crystal & symmetry & theory & remark & result \\
\hline
orthorhombic GdAlTiO$_5$ & No. 55 & r2SCAN+U & - & V/N 11 Å3/atom \\
monoclinic FeAsO$_3$ & No. 14 & r2SCAN+U & - & site magnetic moment (max.) 3.87 Bohr magnetons; spontaneous magnetization 0.00 T; FM stabilisation energy against the most favourable competing order -41 meV per magnetic atom \\
trigonal Mn$_2$FeRh$_3$ & No. 164 & DFT-r2SCAN & - & site magnetic moment (max.) 3.79 Bohr magnetons; spontaneous magnetization 1.87 T; magnitude of the spin polarisation of the Fermi-level density of states 78 %; FM stabilisation energy against the most favourable competing order 47 meV per magnetic atom \\
Lu2HfO4Se & R-3m & an optimally tuned hybrid (PBE-based) & - & optimally tuned short-range exact-exchange fraction 37.1 %; spread Ω of the Wannier function used in the optimal tuning 2.40 Å² \\
cubic AuZnAl & No. 216 & DFT-r2SCAN & - & volumetric mass density 8.85 g/cc; energy relative to competing phases 36 meV/atom; cohesive energy 3.14 eV atom⁻¹; DOS at E$_F$ 0.33 per eV per atom \\
cubic Cu$_4$MoO$_5$ & No. 215 & DFT-HSE06 & - & V/N 24 Å3/atom \\
monoclinic MgIn$_2$HfSe$_4$ & No. 10 & r2SCAN+rVV10 & - & bulk modulus B$_0$ 46 GPa \\
trigonal B$_6$AsN$_4$ & No. 147 & DFT-r2SCAN & - & volumetric mass density 2.86 g/cc; cohesive energy 6.30 eV atom⁻¹; DOS at E$_F$ 0.024 per eV per atom \\
rhombohedral PbFe$_6$(SO$_4$)$_4$(OH)$_{12}$ & No. 166 & r2SCAN+U+rVV10 & the magnetic order is undecided & site magnetic moment (max.) 4.01 Bohr magnetons; spontaneous magnetization 0.00 T; FM stabilisation energy against the most favourable competing order -78 meV per magnetic atom \\
triclinic Sr$_{32}$Ge$_8$N$_{31}$H(100) & No. 1 & DFT-r2SCAN & may be polar & surface formation energy 0.8 J/m² \\
monoclinic Sr$_2$Bi$_2$O$_2$S$_3$ & No. 12 & DFT-r2SCAN & - & volumetric mass density 5.82 g/cc; energy relative to competing phases -2 meV/atom; cohesive energy 4.24 eV atom⁻¹ \\
orthorhombic MnVO$_4$ & No. 63 & r2SCAN+U & - & bulk modulus B$_0$ 104 GPa \\